Calculated properties

Ba6 Bi1 K3 O3 Sb2 (space group C2/m) / SevenNet-l3i5 (machine-learned potential) / bulk elastic modulus 36 GPa
Cd2 O1 S1 (space group I-42d) / r²SCAN / average volume per atom 20.5 Å³/atom
Nb6CP2 (space group C2/m), neutral Nb vacancy (15-fold site), 27-atom cell, from the pure elements / r²SCAN / defect formation enthalpy ΔHf 2.87 eV
Ti2Pt9Pd (space group P4/mmm), Co substituting for Pt (site 3 of 4), 1 in 18 / PET-OMat-S (machine-learned potential) / substitutional energy 0.52 eV
As1 Ga1 S1 Zn1 (space group R3m) / PET-OMAD-S (machine-learned potential) / average volume per atom 21.0 Å³/atom
ZrNi2Cu (space group I4/mmm) / r²SCAN / length of lattice vector a 3.819 Å / cell length c 7.282 Å
CoPTe (space group P213), (001) surface, 11.5 Å film / r²SCAN / γ_surf 0.88 J/m²
Lu5 O1 Sn3 (space group Fmmm), N_{O}, substitution level 1/4 / r²SCAN+SOC / DOS near EF (about ±0.4 eV) 0.516 states/eV per atom